tetragonal Hf<sub>5</sub>MnSb<sub>2</sub> in I4/mcm, tetragonal by DFT (PBEsol) → length of lattice vector a 10.83 Å, c 5.481 Å, mass per unit volume 12.31 g/cm3, avg. NN distance r<sub>NN</sub> 2.736 Å, minimum nearest-neighbour distance 2.685 Å
tetragonal Ag<sub>2</sub>TeI<sub>4</sub> in I4/m, tetragonal, sulfur replacing tellurium, sublattice concentration 1/4 by HSE06 hybrid DFT → length of lattice vector a 8.196 Å, c 7.895 Å, average distance from the dopant site to its 4 nearest neighbors 2.704 Å, relative change in volume per atom -1.943 %
cubic Hf<sub>2</sub>AgS<sub>4</sub> in Fd-3m, cubic, gold replacing silver, 12.5% Au doping by r2SCAN meta-GGA → length of lattice vector a 10.63 Å, average distance from the dopant site to its 4 nearest neighbors 2.453 Å, relative change in volume per atom -0.136 %
BaMnP2S8 in P-3 by r2SCAN meta-GGA → length of lattice vector a 5.881 Å, c 8.663 Å, mass per unit volume 3.268 g/cm3, avg. NN distance r<sub>NN</sub> 2.189 Å, minimum nearest-neighbour distance 1.999 Å
ZrCoSi2 in Immm by r2SCAN meta-GGA → length of lattice vector a 3.859 Å, unit cell dimension b 8.101 Å, c 14.89 Å
rhombohedral Nb<sub>3</sub>WC<sub>4</sub> in R-3m, rhombohedral, tantalum replacing tungsten, sublattice concentration 1/4 by r2SCAN meta-GGA → length of lattice vector a 3.151 Å, c 30.87 Å, average distance from the dopant site to its 6 nearest neighbors 2.207 Å, relative change in volume per atom 0.474 %
tetragonal Pd<sub>2</sub>Te in I4/mmm, tetragonal by r2SCAN meta-GGA → length of lattice vector a 3.621 Å, c 8.184 Å, mass per unit volume 10.53 g/cm3, avg. NN distance r<sub>NN</sub> 2.697 Å, minimum nearest-neighbour distance 2.697 Å
L10 VIr in P4/mmm, tetragonal by r2SCAN meta-GGA → length of lattice vector a 2.743 Å, c 3.642 Å, mass per unit volume 14.74 g/cm3, avg. NN distance r<sub>NN</sub> 2.660 Å, average distance from V to its 12 nearest neighbors 2.688 Å; vs experiment: a = 2.74, c = 3.68 Å (tetragonally distorted CsCl type)
hexagonal Mg<sub>5</sub>Cu in P-62m, hexagonal by r2SCAN meta-GGA → length of lattice vector a 5.308 Å, c 4.839 Å, mass per unit volume 2.603 g/cm3, avg. NN distance r<sub>NN</sub> 2.951 Å, minimum nearest-neighbour distance 2.903 Å
CaAg2GeF8 in Cmmm by HSE06 hybrid DFT → length of lattice vector a 7.449 Å, unit cell dimension b 7.799 Å, c 6.741 Å, mass per unit volume 4.075 g/cm3, avg. NN distance r<sub>NN</sub> 1.982 Å, minimum nearest-neighbour distance 1.787 Å
tetragonal MnNi<sub>2</sub>Al<sub>3</sub> in P4/mmm, tetragonal by DFT (PBEsol) → length of lattice vector a 2.800 Å, c 9.195 Å, mass per unit volume 5.836 g/cm3, avg. NN distance r<sub>NN</sub> 2.488 Å, minimum nearest-neighbour distance 2.471 Å
perovskite YGaO<sub>3</sub>, cadmium replacing gallium, sublattice concentration 1/8 by r2SCAN meta-GGA → length of lattice vector a 5.625 Å, unit cell dimension b 7.593 Å, c 5.282 Å, average distance from the dopant site to its 6 nearest neighbors 2.168 Å, relative change in volume per atom 2.779 %
hexagonal BaZnSn in P6<sub>3</sub>/mmc, hexagonal, aluminum replacing zinc, sublattice concentration 1/8 by r2SCAN meta-GGA → length of lattice vector a 4.674 Å, c 10.10 Å, average distance from the dopant site to its 3 nearest neighbors 2.725 Å, relative change in volume per atom 0.425 %
cubic ScHfRuCo in F-43m, cubic, nickel replacing cobalt, sublattice concentration 1/8 by r2SCAN meta-GGA (remark: doubtful: the cells may be in different spin or electronic states, so their differences needn't come from the stated change) → length of lattice vector a 6.366 Å, average distance from the dopant site to its 8 nearest neighbors 2.771 Å, relative change in volume per atom 1.458 %
tetragonal MgLa<sub>2</sub>Co<sub>2</sub> in P4/mbm, tetragonal, aluminum replacing cobalt, sublattice concentration 1/12 by r2SCAN meta-GGA (remark: doubtful) → length of lattice vector a 7.829 Å, c 3.968 Å, average distance from the impurity site to its closest neighbour 2.384 Å, relative change in volume per atom 9.076 %
tetragonal Ca<sub>2</sub>Zn<sub>4</sub>Ga<sub>3</sub>Si in P-4m2, tetragonal, indium replacing zinc (site 3 of 3), sublattice concentration 1/12 by r2SCAN meta-GGA → length of lattice vector a 4.187 Å, c 10.85 Å, average distance from the dopant site to its 5 nearest neighbors 2.716 Å, relative change in volume per atom 2.599 %
cubic ScTiCo<sub>2</sub> in Fm-3m, cubic by DFT (PBEsol) → length of lattice vector a 6.005 Å, mass per unit volume 6.463 g/cm3, avg. NN distance r<sub>NN</sub> 2.600 Å, average distance from Ti to its 8 nearest neighbors 2.600 Å
tetragonal Fr<sub>2</sub>TaOCl<sub>5</sub> in I4mm, tetragonal by HSE06 hybrid DFT → length of lattice vector a 7.309 Å, c 11.22 Å, mass per unit volume 4.544 g/cm3, avg. NN distance r<sub>NN</sub> 2.566 Å, minimum nearest-neighbour distance 1.730 Å
CrFePt6 in P4/mmm, Mn substituting for Fe, 1 in 4 by r2SCAN meta-GGA → length of lattice vector a 3.901 Å, c 7.790 Å, average distance from the dopant site to its 12 nearest neighbors 2.766 Å, relative change in volume per atom 0.159 %
monoclinic ZnAs<sub>2</sub>, gold replacing zinc (site 1 of 2), sublattice concentration 1/16 by r2SCAN meta-GGA → length of lattice vector a 9.337 Å, unit cell dimension b 7.730 Å, c 7.945 Å, average distance from the dopant site to its 4 nearest neighbors 2.490 Å, relative change in volume per atom 0.410 %
monoclinic Ca<sub>2</sub>FePbO<sub>6</sub> in P2<sub>1</sub>/c, monoclinic, sodium replacing calcium, sublattice concentration 1/8 by HSE06 hybrid DFT (remark: not the ground state) → length of lattice vector a 5.435 Å, unit cell dimension b 5.706 Å, c 9.428 Å, average distance from the dopant site to its 8 nearest neighbors 2.599 Å, relative change in volume per atom -1.543 %
LaSn in P21/m by r2SCAN meta-GGA → length of lattice vector a 4.843 Å, unit cell dimension b 4.444 Å, c 6.470 Å, mass per unit volume 6.625 g/cm3, avg. NN distance r<sub>NN</sub> 3.186 Å, average distance from La to its 7 nearest neighbors 3.414 Å
Na2PbMnCl6 in R3 by r2SCAN meta-GGA → length of lattice vector a 6.916 Å, c 18.65 Å
Ta5NbMo6 in Immm by r2SCAN meta-GGA → length of lattice vector a 4.555 Å, unit cell dimension b 6.435 Å, c 13.62 Å